Simulation summary

With PBEsol+DMFT, we obtain for Zr4RuAlC2 [P-6m2] a theoretical band gap of 0.0 eV.